r²SCAN run on NiSmGe3 (space group Cmmm) finished: resistivity rise at 300 K = 0.35 % per K, resistivity at 77 K = 5.4 μΩ cm, resistivity of 8nm wire along best of three axes at 300 K = 38 μΩ cm, current weighted mean free path at 300 K = 8.0 nm, Drude lifetime at 300 K = 10 fs, electronic thermal conductivity by Wiedemann Franz at 300 K = 25 W/(m K)
r2SCAN+U run on CrTlP2O7 (space group P2_1/c) finished: rms displacement at 298 K (P, a) = 0.069 Å, rms displacement at 298 K (P, b) = 0.069 Å, rms displacement at 298 K (P, c) = 0.067 Å, rms displacement at 298 K (O, a) = 0.095 Å, rms displacement at 298 K (O, b) = 0.099 Å, rms displacement at 298 K (O, c) = 0.100 Å
r2SCAN + spin-orbit coupling run on Mo3Bi10O24 (space group C2), holes (remark: The holes are so heavy that they may hop rather than move in bands, which the calculation assumes) finished: Seebeck coefficient at 300 K (doping 1e+18 per cm³) = 729 μV/K, Seebeck coefficient at 300 K (doping 1e+19 per cm³) = 531 μV/K, Seebeck coefficient at 300 K (doping 1e+20 per cm³) = 332 μV/K, Seebeck coefficient at 300 K (doping 1e+21 per cm³) = 130 μV/K
r²SCAN run on TiRb2Si6O15 (space group Cc) finished: powder d = 0.22 pm/V, largest d with pump and harmonic polarised alike = 0.49 pm/V, Miller ratio = 0.049 pm/V
r²SCAN run on ZrHfSrBaO6 (space group P2_1) finished: powder d = 0.15 pm/V, largest d with pump and harmonic polarised alike = 0.26 pm/V, Miller ratio = 0.004 pm/V
r²SCAN run on LuCuS2 (space group Pnma), at 300 K finished: lattice thermal conductivity = 2.0 W/(m K), isotopically pure lattice thermal conductivity = 2.0 W/(m K), lattice thermal conductivity in 100 nm grains = 1.4 W/(m K), lattice thermal diffusivity = 1.0 mm²/s, isochoric heat capacity = 1.95 MJ/(m³ K), heat capacity weighted anharmonic linewidth percent of frequency = 4.5
r2SCAN+U run on MoSc2CaO6 (space group P1) finished: highest phonon frequency = 706 cm-1, highest longitudinal phonon frequency at gamma = 705 cm-1, mean phonon frequency = 355 cm-1, Debye temperature of the mean phonon frequency = 681 K, widest phonon gap = 21 cm-1, zero point energy = 66.0 meV/atom
r2SCAN+U run on GaCoCuO4 (space group Imma) finished: mean phonon frequency = 364 cm-1, Debye temperature of the mean phonon frequency = 699 K, widest phonon gap = 54 cm-1, zero point energy = 67.7 meV/atom, isochoric specific heat at 298 K = 0.520 J/(g K)